Crystal, Symmetry, Theory, Closest Y–F contact distance [Å], Closest La–F contact distance [Å]
LaYF6, No. 84, r2SCAN, 2.19, 2.31